We ran phonons alone in PBEsol, at 300 K on Zr2CI2 (P-3m1) and found that its mean free path of electrons at 300 K is 21.8 nm. We ran phonons alone in PBEsol, at 300 K on ThBiAs (P4/nmm) and found that its mean free path of electrons at 300 K is 15.9 nm. We ran phonons alone in PBEsol, at 300 K on BaCu2In3 (P6/mmm) and found that its mean free path of electrons at 300 K is 8.9 nm. We ran phonons alone in PBEsol, at 300 K on α-MoSi₂ (I4/mmm) and found that its mean free path of electrons at 300 K is 37.4 nm. We ran phonons alone in PBEsol, at 300 K on MoTiHfB₂ (Amm2) and found that its mean free path of electrons at 300 K is 5.5 nm. When BaAl2H2 (P-3m1) is calculated with phonons alone in PBEsol, at 300 K, the mean free path of electrons at 300 K is 42.5 nm. We ran phonons alone in PBEsol, at 300 K on ScMgH4 (R-3m) and found that its mean free path of electrons at 300 K is 10.1 nm. When OsSc₂ (I4/mmm) is calculated with phonons alone in r²SCAN, at 300 K, the mean free path of electrons at 300 K is 17.4 nm. When WRbO₃ (Pm-3m) is calculated with phonons alone in PBEsol, at 300 K, the mean free path of electrons at 300 K is 21.7 nm. We ran phonons alone in PBEsol, at 300 K on CuSe₂ (R-3m) and found that its mean free path of electrons at 300 K is 5.6 nm. When AgTh₂Sb₃ (P-4m2) is calculated with phonons alone in PBEsol, at 300 K, the mean free path of electrons at 300 K is 4.1 nm. When AlSrSi₂ (P-3m1) is calculated with phonons alone in PBEsol, at 300 K, the mean free path of electrons at 300 K is 7.1 nm. When CeThSi4 (P6/mmm) is calculated with phonons alone in PBEsol, at 300 K, the mean free path of electrons at 300 K is 8.4 nm. When Pt5AlP (P4/mmm) is calculated with phonons alone in PBEsol, at 300 K, the mean free path of electrons at 300 K is 22.6 nm. When AgSrH (Cmcm) is calculated with phonons alone in PBEsol, at 300 K, the mean free path of electrons at 300 K is 7.2 nm. When Rh₂SrGe₂ (I4/mmm) is calculated with phonons alone in PBEsol, at 300 K, the mean free path of electrons at 300 K is 14.3 nm.